According to HSE06, La2BiSbO4Te2 (space group Amm2) has a volume of 20.6 Å³ per atom. At the LAK level, the (1 0 0) surface of tetragonal SrGaAlS$_4$ (space group P4/nbm, no. 125) (11.0 Å thick) shows a calculated band gap of 3.58 eV.